## 2H delafossite InCuO₂, under uniaxial strain of +3% in the [0001] direction
DFT-PBEsol results
average lateral strain: -1.188 %

## HfCoSi (F-43m), -2.25% biaxial strain in the (110) plane
DFT-PBEsol results
calculated density: 9.630 g/cc
mean distance to the closest neighbouring atom: 2.420 Å
shortest Co–neighbor distance in the first coordination shell: 2.405 Å
longest Co bond length in the first coordination shell: 2.514 Å
strain along the (110) plane normal: 2.495 %

## Sn₂Zn₃Pt₃ (Pmm2)
PET-OMAD-S (machine-learned potential) results
formation enthalpy: -0.29 eV per atom

## cristobalite-type BPO₄ (I4̄), under uniaxial strain of -1.5% in the [110] direction
DFT-r2SCAN results
remark: doubtful
orientationally averaged effective hole mass (harmonic average): 3.657 m_e

## ordered W₀.₅Mo₀.₅ (Cmm2)
EAM (force field) results
volume: 15.8 Å3/atom

## WO3 (Cmcm), -2% uniaxial strain along [100]
MACE-MPA-0 (machine-learned potential) results
remark: without LO-TO splitting
highest optical phonon frequency at Γ: 864 cm^-1

## cubic Na3SbSe4 (I-43m), -2.4% biaxial strain in the (001) plane
DFT-PBE results
computed min. direct gap: 0.853 eV

## Ga₃Ti₂Hf₃ (P6₃/mcm), +1.6% (0001) biaxial strain
DFT-PBEsol results
strain along the (0001) plane normal: -1.224 %

## Os₂LiRb₂O₆ (R3̄)
DFT-PBE results
volume: 15.1 Å3/atom

## Cd₃SSe₂ (P3m1)
DFT-PBE results
remark: doubtful
ε_s: 12.7

## GeSn₅ (P3m1)
DFT (LDA) results
remark: doubtful
density of states within about 0.2 eV of the Fermi energy: 0.099 states/eV per atom

## InBPSb (R3m)
MACE-MPA-0 (machine-learned potential) results
remark: without LO-TO splitting
highest optical phonon frequency at Γ: 520 cm^-1

## GaP
PW91 results
orientationally averaged effective hole mass (harmonic average): 0.210 m_e
expt.: hole mass 0.67 m_e (sphalerite)

## ordered W₀.₂₅Mo₀.₇₅ (P2/m), under uniaxial strain of +3% in the [100] direction
rVV10 results
volume: 16.4 Å3/atom

## ordered W₀.₅Mo₀.₅S₁.₅Se₀.₅ (P3m1)
PBE+D3(BJ) results
remark: without LO-TO splitting
highest optical phonon frequency at Γ: 442 cm^-1

## 2H-WSSe, biaxially strained by +2% in the (0001) plane, cell otherwise fixed
r2SCAN+D3(BJ) results
E_strained − E_unstrained: 12.59 meV/atom
mean in-plane normal stress in the tension-positive convention: 5.166 GPa

## Au (Fm-3m)
PET-OMAD-S (machine-learned potential) results
G_VRH: 17.57 GPa
E_Hill: 50.86 GPa
C11: 176.6 GPa
C12: 152.9 GPa
C44: 22.93 GPa
ν_VRH: 0.447
expt.: shear modulus 28.5 GPa (polycrystal, hard drawn), Young's modulus 78 GPa (293 K), C11 186 GPa (fcc, single crystal, 298 K), C12 163 GPa (fcc, 298 K), C44 42 GPa (fcc), Poisson's ratio 0.42 (fcc, as drawn)

## wurtzite GaSb (P6₃mc)
DFT-PBE results
remark: doubtful
C44: 23.31 GPa
ν_VRH: 0.244
Vickers hardness H_V from an empirical formula: 4.287 GPa
polycrystalline longitudinal sound velocity: 3.973 km s⁻¹
transverse acoustic velocity v_T in polycrystalline form: 2.311 km s⁻¹
Debye characteristic temperature from elastic data: 245.9 K
expt.: GaSb (F-43m): microindentation hardness 469 kgf/mm², longitudinal speed of sound 4.26 km/s (298 K), transverse speed of sound 2.52 km/s; GaSb (sphalerite, F-43m): Debye temperature 270 K (at 80 K); GaSb (zincblende, F-43m): Poisson's ratio 0.31

## MoAl3 (I4/mmm)
PET-OMat-S (machine-learned potential) results
formation enthalpy: -0.27 eV per atom

## Co2Ge (Pnma)
vdW-DF-cx results
computed VBM–CBM gap: 0.00 eV
expt.: Co2Ge (hexagonal, P63/mmc): band gap 0 eV (metallic, no gap)

## WRe2SnTe8 (Pm), at 6 GPa
PBE+D3(BJ) results
a: 6.268 Å
b-axis length: 3.324 Å
c-axis lattice parameter: 13.28 Å
calculated density: 10.24 g/cc
mean distance to the closest neighbouring atom: 2.733 Å
shortest Sn–neighbor distance in the first coordination shell: 2.843 Å

## ordered GaSb₀.₂₅As₀.₇₅ (P4̄3m), under uniaxial strain of -3% in the [110] direction
PET-OMAD-S (machine-learned potential) results
E_strained − E_unstrained: 6.686 meV/atom
applied uniaxial stress (σ > 0 for tension): -2.979 GPa

## ZrNiLi₂O₄ (C2/m), under uniaxial strain of -1.6% in the [010] direction
rigid-ion Morse (force field) results
E_strained − E_unstrained: 2.120 meV/atom
applied uniaxial stress (σ > 0 for tension): -4.213 GPa

## CoMgO₂ (Pmc2₁)
revPBE results
magnetic moment per atom: 0.00 μ_B/atom

## rock-salt HfC
DFT-PBEsol results
volume: 12.3 Å3/atom

## Ti₂HfCN₂ (P3̄m1)
DFT-PBEsol results
calculated density: 8.467 g/cc
mean distance to the closest neighbouring atom: 2.161 Å
a: 3.088 Å
c-axis lattice parameter: 7.465 Å
avg. NN distance at the Ti site (6 neighbors): 2.167 Å

## GaAgO₂ (R3m)
rev-vdW-DF2 results
average v_F: 1.293 10⁵ m/s

## In₂TeO (Ama2)
DFT (LDA) results
formation enthalpy: -0.60 eV per atom

## ordered In₀.₅Ga₀.₅P (P3m1)
DFT-PBEsol results
formation enthalpy: -0.25 eV per atom

## CrNb2CN2 (Immm), +3.6% biaxial strain in the (001) plane
AM05 results
magnetic moment per atom: 0.34 μ_B/atom

## Ga3N2As (I-4m2)
AM05 results
density of states within about 0.2 eV of the Fermi energy: 0.089 states/eV per atom

## ordered Mg₀.₈₇₅Zn₀.₁₂₅O (P2/m)
PBE0@PBE results
computed VBM–CBM gap: 6.18 eV